Computed values

crystal & space group & system & theory & remark & result \\
\hline
amorphous InGaZnO4 generated with a cooling rate of 270 K/ps & - & O atom (bonded to 1 In and 2 Ga at 1.84 to 2.21 Å), sample 3, generated by quenching, no defect introduced & r2SCAN with semicore states & such values missed their lab check; a learned potential made the glass & nuclear quadrupole coupling constant C_Q of ¹⁷O 6.72 MHz \\
gaseous Zn(NMe2)(OH) & - & - & PBE0-D3(BJ) & - & central-atom-to-ligand Zn-N distance 1.787 Å; central-atom-to-ligand Zn-O distance 1.759 Å; q_IAO of the central Zn 1.38 e; q_Bader(Zn), central atom 1.14 e \\
a-SiO2 with a surface OH coverage of 4.1 per nm² & - & reaction O-H* + MoCl5 → O-MoCl4* + HCl at a full inhibitor layer of 2,2,6,6-tetramethyl-3,5-heptanedione (enol) (bound by Hthd + OH* → C11H19O2* + H2O; 1.4 per nm²), less one molecule per cell,, surface cell area 1.45 nm², p = 10 Pa & transition-state theory on rev-vdW-DF2//r2SCAN+rVV10 & not checked against measurements; from a constrained structure, not a true saddle; one patch of a glass that a learned potential made; the products lie above the transition state; the slab has a lower form; with estimated vibrations & log₁₀ of the net reaction rate per surface site (s⁻¹) at 250 °C, side reactions ignored 4.0; log₁₀ of the net reaction rate per surface site (s⁻¹) at 400 °C, side reactions ignored 3.6; log₁₀ of the net reaction rate per surface site (s⁻¹) at 550 °C, side reactions ignored 3.1 \\
monoclinic HfO2 & P21/c & vacancy of O next to a vacancy of O, charge -1, spin 1/2, on the O site with 4 Hf at a mean 2.20 Å and the O site with 4 Hf at a mean 2.20 Å, about Ci symmetry, nucleus: O with 3 Hf at 2.05 to 2.10 Å, 2.05 Å from the atom with the most spin, mean of 2 alike & HSE06 & - & Fermi contact hyperfine coupling a_iso of ¹⁷O 2.19 MHz; anisotropic part b of the ¹⁷O hyperfine interaction (A∥ = a_iso + 2b) -1.56 MHz; ¹⁷O C_Q -0.77 MHz; quadrupole asymmetry parameter 0.68; net spin within the atom's Voronoi cell 0.017 electrons; l = 1 component of the spin population in the atom's PAW sphere -0.001 electrons \\
β-Si3N4(0001) with 6.0 NH2 and 6.0 NH per nm² & - & O atom (in C12H27HfO3; bonded to C and Hf; accepting an H bond from N; one of 3 alike) of the adsorbed product of the step N-H* + Hf(OtBu)4 → N-Hf(OtBu)3* + tBuOH, coverage 0.67 per nm² & r2SCAN ΔSCF on r2SCAN+rVV10 geometries & not checked against measurements; the product may have lower forms & core-level O 1s binding-energy shift (relative to O bonded to C and Hf in gaseous Hf(OtBu)4) -1.33 eV; initial-state part of the O 1s shift (relative to O bonded to C and Hf in gaseous Hf(OtBu)4) -0.48 eV; final-state (screening) part of the O 1s shift (relative to O bonded to C and Hf in gaseous Hf(OtBu)4) -0.85 eV \\
Ru & P63/mmc & Al-H pair (Al on Ru's site and interstitial H), 96-site supercell, 2.02 Å apart, sharing 4 host neighbours, H beside 5 Ru & RPBE on rescaled r2SCAN geometries & not checked against measurements & E_bind (> 0 attractive, < 0 repulsive) -0.057 eV \\
elementary step CH3CH* + O* → CH3C* + OH* on Mo(321) & - & - & harmonic transition-state theory on RPBE//rev-vdW-DF2 & - & log10 of the forward rate coefficient in s⁻¹ per surface site at 200 °C, for unit coverages of the reactants 2.4; log10 of the forward rate coefficient in s⁻¹ per surface site at 300 °C, for unit coverages of the reactants 4.3; log10 of the forward rate coefficient in s⁻¹ per surface site at 400 °C, for unit coverages of the reactants 5.5; log10 of the reverse rate constant in s⁻¹ at 300 °C, per site at unit coverages 3.8 \\
5-layer stack of WSe2 in AbA BcB CaC AcA CbC stacking & - & sites labeled bottom to top, uppercase for anions and lowercase for cations & HSE06 on r2SCAN+rVV10 geometries & not checked against measurements & atom-averaged electrostatic potential of layer 2 minus that of layer 1 (counting from the bottom) -37.1 mV; atom-averaged electrostatic potential of layer 3 minus that of layer 2 (counting from the bottom) -45.3 mV; atom-averaged electrostatic potential of layer 4 minus that of layer 3 (counting from the bottom) -1.2 mV; atom-averaged electrostatic potential of layer 5 minus that of layer 4 (counting from the bottom) -51.4 mV \\
Ir(111), with a quarter layer of O in fcc hollows (2×2) & - & C atom (in C6H15O3Si; bonded to 2 H, O and C; C-O 1.45 Å, C-C 1.51 Å) of reacted Si(OEt)4 (split into C6H15O3Si (on Ir and O) and C2H5O (on Ir)), coverage 0.98 per nm² & RPBE ΔSCF on r2SCAN+rVV10 geometries & not checked against measurements; other products may be lower & core-level C 1s binding-energy shift (relative to C bonded to 2 H, O and C in gaseous Si(OEt)4, after adding the adsorbate-free surface's work function) -0.68 eV \\
Co(0001) with adsorbed Co(CH2CCH2) & - & - & RPBE//rev-vdW-DF2 & the same calculation in rev-vdW-DF2 missed its lab check & formation energy referenced to solid Co and gas-phase CH4 and H2 5.02 eV \\
bare (0001) surface of α-Al2O3 & - & surface Al atom (bonded to 3 O, and to O of the adsorbate; 0.2 Å above the adsorbate-free surface's top heavy atom) beside intact adsorbed N2O, surface coverage 0.73 nm⁻² & PBEsol ΔSCF on r2SCAN+rVV10 geometries & its calibration, in a metal, may not carry over & Al 2p3/2 XPS binding energy referred to the vacuum level of the surface before adsorption and calibrated to a single measured peak 78.84 eV \\
a-In-Ga-O (cation ratio In:Ga = 3:1) & - & O atom (bonded to 1 In and 2 Ga; 3.15 Å from the defect) at an O vacancy holding one H (charge -1; as H on metal; the missing O was bonded to 3 In and 1 Ga; nearest metals In at 2.0 Å, Ga at 2.1 Å, In at 2.5 Å, In at 3.3 Å and In at 3.6 Å) & HSE06 on r2SCAN geometries & such values missed their lab check; a learned potential made the glass; it may ionize in a larger cell; metals trap two of the electrons, and in HSE06 such forms are almost never as stable as charge +1; includes a lasting rearrangement of the glass & nuclear quadrupole coupling constant C_Q of ¹⁷O 6.79 MHz \\